{"compound": "Cu2 O6 Se1 Si1", "space_group": "No. 71", "method": "r²SCAN+rVV10", "ρ [g/cm^3]": 5.15, "formation energy with respect to competing phases [meV atom⁻¹]": 260, "cohesive energy Ec [eV per atom]": 4.52, "density of states at the Fermi level [per eV per atom]": 0.09}
{"compound": "F1 Ni1 Se5 Si2", "space_group": "No. 65", "method": "r²SCAN+rVV10", "ρ [g/cm^3]": 4.00, "formation energy with respect to competing phases [meV atom⁻¹]": 195, "cohesive energy Ec [eV per atom]": 3.89, "density of states at the Fermi level [per eV per atom]": 0.25}
{"compound": "Fe8 Ga4 V3 W1", "space_group": "No. 221", "method": "DFT (r2SCAN)", "ρ [g/cm^3]": 8.93, "formation energy with respect to competing phases [meV atom⁻¹]": 43, "cohesive energy Ec [eV per atom]": 4.54, "density of states at the Fermi level [per eV per atom]": 0.37}
{"compound": "Co2 O7 V2", "space_group": "No. 43", "method": "r²SCAN+U", "ρ [g/cm^3]": 3.95}
{"compound": "Te2 V1", "space_group": "No. 2", "method": "r²SCAN+rVV10", "ρ [g/cm^3]": 6.41, "cohesive energy Ec [eV per atom]": 3.70, "density of states at the Fermi level [per eV per atom]": 0.241}
{"compound": "Sc3B", "space_group": "Cmcm", "method": "DFT (r2SCAN)", "ρ [g/cm^3]": 3.14, "formation energy with respect to competing phases [meV atom⁻¹]": 110, "cohesive energy Ec [eV per atom]": 4.80, "density of states at the Fermi level [per eV per atom]": 0.86}
{"compound": "Sn1 Zn2 Zr2", "space_group": "No. 162", "method": "DFT (r2SCAN)", "ρ [g/cm^3]": 7.53, "formation energy with respect to competing phases [meV atom⁻¹]": 71, "cohesive energy Ec [eV per atom]": 3.93, "density of states at the Fermi level [per eV per atom]": 0.49}
{"compound": "Ca7 Cl2 Cs3 F15", "space_group": "No. 63", "system": "ISPIN = 1", "method": "DFT (r2SCAN)", "ρ [g/cm^3]": 3.64, "cohesive energy Ec [eV per atom]": 5.03}